First-principles data

When Na3AsSe4 (I-43m, cubic) is calculated with r²SCAN+rVV10, the largest Brillouin figure n⁷p²/ρv is 1350.4 10⁻⁹ m² s/kg, the change of the mean refractive index with pressure is 47.22 10⁻³ per GPa and the largest acousto-optic figure of merit for longitudinal sound is 69.2 10⁻¹⁵ s³/kg.
When CaNi2SiP (I4mm) is calculated with DFT-r2SCAN, the resistivity at 300 K of a square wire 8 nm wide in r2SCAN is 28.8 μΩ cm.
When LuY2C6 (I4/mmm) (wavelength: 633, thickness: 10) is calculated with PBE, for the best-conducting or the mean polarisation, the energy of the lowest plasmon for the best-conducting or the mean polarisation is 3.15 eV.
When Tl2GeCl4 (Aea2, orthorhombic) is calculated with r²SCAN+rVV10, the density is 5.02 g/cm³, the energy above competing phases is 33 meV/atom and the cohesive energy is 3.10 eV/atom.
We ran PBE0 on Ga2SiO5 (P-1, triclinic) and found that its calculated least direct gap is 6.42 eV and its density is 5.11 g/cm³.
When K2Ti(BO3)2 (R-3m, rhombohedral) is calculated with DFT-r2SCAN, the volume is 11.8 Å³/atom.
We ran r²SCAN+rVV10 on Na4CdP2 (R-3m, rhombohedral) and found that its density is 2.44 g/cm³, its energy above competing phases is 19 meV/atom and its cohesive energy is 2.29 eV/atom.
When CsGeAs3O6 (R3m, rhombohedral) is calculated with DFT-r2SCAN (remark: or more), the hole mass in the heaviest direction is 50 mₑ.
We ran r²SCAN+rVV10 on LiSr2NH2 (Pnma, orthorhombic) and found that its volume is 16.5 Å³/atom.
When orthorhombic PdSi is calculated with phonons alone in r²SCAN, at 300 K, the mean free path of electrons at 300 K in r2SCAN is 9.6 nm.
When CaTl3 (Pm-3m, cubic) is calculated with isotropic Eliashberg theory in PBEsol, the superconducting temperature by isotropic Eliashberg theory is 1.9 K. Experiment gives CaTl3 (Pm-3m) a superconducting temperature of 2 K.
We ran optB86b-vdW on vacancy-ordered double perovskite Rb2PdBr6 (Fm-3m, cubic) and found that its net magnetic moment is 0.00 μB/atom.
We ran DFT-r2SCAN on Ti2P (P-62m, hexagonal) and found that its calculated band gap is 0.00 eV.
We ran DFT-HSE06 on Cs2SF6 (P-3m1, trigonal) and found that its calculated least direct gap is 5.26 eV.
We ran r²SCAN, for one domain at 0 K on Li5H4F (R3m, rhombohedral) and found that its size of the longitudinal piezoelectric coefficient d along c is 28.4 pC/N.
When ZnAl2SnAs4 (I-4) (temperature: 300) is calculated with PET-MAD, anharmonic (SCPH), static frequency at 300 K, on a structure that the potential relaxed and DFT didn't, the static frequency of the lowest optical mode at Γ at 300 K by SCPH in a learned potential is 79 cm⁻¹.
We ran DFT-r2SCAN on MgRuAs (P4/nmm) and found that its volume is 17.0 Å³/atom.
When CsCl-type LaTl (Pm-3m) is calculated with anisotropic Eliashberg theory in PBEsol, the superconducting temperature by anisotropic Eliashberg theory is 0.6 K.
We ran a calculation of effective masses (r²SCAN on HSE06+D3's structure, without spin-orbit coupling) on K2PdBr6 (Fm-3m, cubic) and found that its hole mass in the lightest direction is 1.28 mₑ, its hole mass in the heaviest direction is 1.28 mₑ, its holes' distance to the next band at their edge is 0.00 eV, its electrons' least distance to the next band, among the states near their edge is 1.17 eV, its holes' least distance to the next band, among the states near their edge is 0.00 eV and its greatest mass of either carrier in any direction in r2SCAN is 1.28 mₑ.
When ScIrSn (Pnma) is calculated with r²SCAN+rVV10, the volume is 19.2 Å³/atom.
We ran DFT-r2SCAN on ordered Cs0.2Li0.8Cl (Cmmm, orthorhombic) and found that its volume is 22.4 Å³/atom.
We ran r²SCAN+rVV10, from the optical spectrum on Ta5O11 (P-4m2, tetragonal) and found that its plasma energy of the free electrons is 3.74 eV.
When ordered AgTe0.25Se0.25S1.5 (Cm, monoclinic) (element: S) is calculated with DFT-r2SCAN, the mean screening shift of S 2p3/2 is 0.22 eV.
When Ca4MgRh6Sb6 (Im-3m, cubic) (species: O2) is calculated with DFT-r2SCAN, the energy given off on taking up O2 is 10.13 eV per molecule and the mass that the first step takes up as O2 is 0.9 %.
We ran r²SCAN, from the optical spectrum on BaCuGe (P63/mmc, hexagonal) and found that its plasma energy of the free electrons is 4.37 eV.
When Na4WO5 (P-1, triclinic) is calculated with r²SCAN+U, the volume is 11.9 Å³/atom.
We ran DFT-r2SCAN on RaCu2 (P6/mmm) and found that its density is 7.51 g/cm³, its energy above competing phases is 96 meV/atom, its cohesive energy is 2.99 eV/atom and its states at Fermi level is 0.43 per eV per atom.
We ran r²SCAN+rVV10 on HgZnS2 (Pmc21) and found that its volume is 22.2 Å³/atom.
We ran r²SCAN+rVV10 with independent particles and HSE06's gap, at 589 nm on LiScCl4 (P2/m, monoclinic) and found that its birefringence at 589 nm, if that lies below the direct gap is 0.100 and its refractive index at 589 nm, if that lies below the direct gap is 1.85.
When Li6MgBr6Cl2 (Cm) is calculated with DFT-r2SCAN, the density is 2.63 g/cm³, the energy above competing phases is 43 meV/atom and the cohesive energy is 3.23 eV/atom.
We ran DFT-HSE06 on LaO3H3 (C2/m) and found that its volume is 10.3 Å³/atom.
We ran r²SCAN+rVV10 on Th2VN3 (Immm) and found that its largest atomic moment is 1.23 μB, its magnetisation is 0.00 T, its size of the spin polarisation at Fermi level is 0.0 % and its lead of parallel spins over the best other order is -85 meV per magnetic atom.